## Y5SnSi2 (I4/mcm), 119Sn Mössbauer spectrum
DFT (r2SCAN) results
quadrupole splitting (Sn): 0.00 mm/s
field gradient Vzz (Sn): 0.02 ×10²¹ V/m²